{"formula": "ZrRuSi", "sg": "Cc", "case": "neutral Zr vacancy (9-fold site), 36-atom cell, from the pure elements", "xc": "MACE-MPA-0 (machine-learned potential)", "formation energy [eV]": 3.9}
{"formula": "ScWF6", "sg": "Fm-3m", "case": "neutral H interstitial, 32-atom cell, from the pure elements", "xc": "DFT-r2SCAN", "formation energy [eV]": 2.1}
{"formula": "Co4CrGa3", "sg": "P4/mmm", "case": "neutral cobalt antisite on the chromium site (CoCr), 32-atom supercell, referenced to the pure elements", "xc": "DFT-r2SCAN", "formation energy [eV]": -0.1}
{"formula": "Al2Cu3Y", "sg": "P6/mmm", "case": "neutral native yttrium interstitial (Y(i)), 54-atom supercell, referenced to the pure elements", "xc": "BLYP", "remark": "doubtful: it includes the strain energy of another functional's geometry", "formation energy [eV]": 2.4}
{"formula": "Ca2Ag3Ga4Al", "sg": "P-4m2", "case": "neutral Ca vacancy, 30-atom cell, from the pure elements", "xc": "DFT-HSE06", "remark": "doubtful: it includes the strain energy of another functional's geometry", "formation energy [eV]": 3.1}
{"formula": "Ba3Ga4Si2", "sg": "C2/m", "case": "neutral native silicon interstitial (Si(i)), 27-atom supercell, referenced to the pure elements", "xc": "DFT-r2SCAN", "formation energy [eV]": 1.4}
{"formula": "CrPd14V", "sg": "P4/mmm", "case": "neutral vacant palladium site (Va(Pd)) (site 2 of 5), 32-atom supercell, referenced to the pure elements", "xc": "DFT-HSE06", "remark": "doubtful: it includes the strain energy of another functional's geometry", "formation energy [eV]": 0.9}
{"formula": "K2N4TiW", "sg": "I-4", "case": "neutral vacant potassium site (VK) (site 1 of 2), 40-atom supercell, referenced to the pure elements", "xc": "DFT-PBEsol", "formation energy [eV]": 2.7}
{"formula": "In3Ga2AlP6", "sg": "Pm", "case": "neutral In vacancy (site 3 of 3), 24-atom cell, from the pure elements", "xc": "DFT-PBEsol", "formation energy [eV]": 4.1}
{"formula": "MoN7Ti4Zr2", "sg": "P-1", "case": "neutral vacant titanium site (VTi) (site 2 of 2), 42-atom supercell, referenced to the pure elements", "xc": "r2SCAN+D3(BJ)", "formation energy [eV]": 2.8}
{"formula": "Nb3Ru5B2", "sg": "P4/mbm", "case": "neutral O interstitial, 40-atom cell, from the pure elements", "xc": "DFT-r2SCAN", "formation energy [eV]": -0.8}
{"formula": "CsNaPbF6", "sg": "P312", "case": "neutral F vacancy, 27-atom cell, from the pure elements", "xc": "DFT-r2SCAN", "formation energy [eV]": 3.3}
{"formula": "ordered PbSe0.375Te0.625", "sg": "Pmm2", "case": "neutral vacant tellurium site (VTe) (site 3 of 3), 32-atom supercell, referenced to the pure elements", "xc": "mBEEF", "remark": "doubtful: it includes the strain energy of another functional's geometry", "formation energy [eV]": 2.2}
{"formula": "NbWMo2", "sg": "P4/mmm", "case": "neutral H interstitial, 32-atom cell, from the pure elements", "xc": "DFT-r2SCAN", "formation energy [eV]": 0.3}
{"formula": "Fe6GaGe", "sg": "P-6m2", "case": "neutral Fe vacancy (site 2 of 2), 24-atom cell, from the pure elements", "xc": "OFR2", "remark": "doubtful: it includes the strain energy of another functional's geometry", "formation energy [eV]": 1.2}
{"formula": "Cs2BaThS4", "sg": "P2/m", "case": "neutral Cs vacancy (site 1 of 2), 32-atom cell, from the pure elements", "xc": "mBEEF", "remark": "doubtful: it includes the strain energy of another functional's geometry", "formation energy [eV]": 3.3}